Computed values

A Pt atom (in a molecule with no bond to the surface; bonded to 8 C) of intact adsorbed Pt(MeCp)Me3 on bare (110) face of NiAl (areal coverage of 1.08 per square nanometer) was studied in PBEsol ΔSCF on r2SCAN+rVV10 geometries (remark: not checked against measurements; a charge-transfer final state, so the main line may lie higher; less sure for a transition metal in a compound), where its core-level Pt 4f7/2 binding-energy shift (relative to Pt bonded to 8 C in gaseous Pt(MeCp)Me3, after adding the adsorbate-free surface's work function) equals -0.71 eV.